r2SCAN gives the rearranged defect that replaces one Ti with B in titanium silicide (TiSi) (Pnma) (remark: not checked against measurements) a formation energy relative to that of interstitial B next to a vacancy of Ti of -0.21 eV.